First-principles data

F8 Na6 V1 (Fm-3m, no. 225) by r2SCAN+U => CBM effective mass 0.59 m₀
Sr<sub>2</sub>Si<sub>2</sub>O<sub>5</sub>(OH)<sub>2</sub>·H<sub>2</sub>O (Fdd2, no. 43) by DFT (r2SCAN) => CBM effective mass 0.47 m₀
Ba1 O6 Pd1 Se2 (C2/c, no. 15) by DFT (r2SCAN) => CBM effective mass 3.50 m₀
H2 I1 Na1 S1 (Pmma, no. 51) by r2SCAN+rVV10 => CBM effective mass 0.38 m₀
As1 O6 Sr1 V1 (P-31c, no. 163) by DFT (r2SCAN) => CBM effective mass 1.40 m₀
Sr2GaOsO6 (Fm-3m) by DFT (r2SCAN) => CBM effective mass 1.40 m₀
Ce1 Cu1 Ra1 S3 (Cmcm, no. 63) by r2SCAN+rVV10 => CBM effective mass 0.64 m₀
Br5 Rb1 Tl2 Zn1 (I4/mcm, no. 140) by r2SCAN+rVV10 => CBM effective mass 0.75 m₀
BaYAgSe2S (Cmcm) by r2SCAN+rVV10 => CBM effective mass 0.62 m₀
N2 Te3 Y4 (C2/m, no. 12) by r2SCAN+rVV10 => CBM effective mass 0.44 m₀
La1 O1 P1 Zn1 (P4/nmm, no. 129) by DFT (r2SCAN) => CBM effective mass 0.28 m₀
B2 K2 O6 Th1 (R-3m, no. 166) by DFT (r2SCAN) => CBM effective mass 0.55 m₀
Au2 Ge1 Se4 Sr1 (I222, no. 23) by r2SCAN+rVV10 => CBM effective mass 0.47 m₀
U2Se3S (C2/m) by r2SCAN+rVV10 => CBM effective mass 7.40 m₀
monoclinic RbInF₄·2H₂O (C2/c) by DFT (r2SCAN) => CBM effective mass 0.57 m₀
Cs2SbF5 (Cmcm) by DFT (r2SCAN) => CBM effective mass 1.40 m₀
As1 H1 Na2 O4 (P2<sub>1</sub>, no. 4) by DFT (r2SCAN) => CBM effective mass 0.50 m₀
K6 O5 Pb1 (I4mm, no. 107) by DFT (r2SCAN) => CBM effective mass 0.56 m₀
Cl4 Cs2 F2 Pu1 (C2/m, no. 12) by r2SCAN+rVV10 => CBM effective mass 47.00 m₀
C<sub>14</sub>H<sub>8</sub>Cl<sub>2</sub>N<sub>2</sub>O<sub>2</sub> (P2<sub>1</sub>/c, no. 14) by r2SCAN+rVV10 => CBM effective mass 9.90 m₀
Cl6 Ge1 Tl1 Tm1 (P312, no. 149) by r2SCAN+rVV10 => CBM effective mass 1.50 m₀
Ba2 La1 Mo1 O6 (C2/m, no. 12) by r2SCAN+U => CBM effective mass 1.30 m₀
Al1 As1 Ba2 Se5 (Pnma, no. 62) by r2SCAN+rVV10 => CBM effective mass 0.97 m₀
C14H13N3O8 (P-1) by r2SCAN+rVV10 => CBM effective mass 5.80 m₀
C<sub>12</sub>H<sub>16</sub>FeN<sub>6</sub>O<sub>2</sub>S<sub>2</sub> (P-1, no. 2) by r2SCAN+rVV10 => CBM effective mass 2.30 m₀
F8 La1 Na2 Tl1 (Pmmm, no. 47) by DFT (r2SCAN) => CBM effective mass 1.00 m₀
RbHg2FeF8 (P-1) by r2SCAN+U => CBM effective mass 0.74 m₀
RbLiUSe3 (Cmcm) by r2SCAN+rVV10 => CBM effective mass 7.50 m₀
F4 Fr1 Sc1 (Cmcm, no. 63) by DFT (r2SCAN) => CBM effective mass 1.90 m₀
Au2 O3 Rb8 (C2/m, no. 12) by r2SCAN+rVV10 => CBM effective mass 0.51 m₀
ordered Cu<sub>3</sub>Ta<sub>0.5</sub>Nb<sub>0.5</sub>Se<sub>4</sub> (F-43m, no. 216) by DFT (r2SCAN) => CBM effective mass 1.20 m₀
K1 Se2 Sm1 (R-3m, no. 166) by r2SCAN+rVV10 => CBM effective mass 0.52 m₀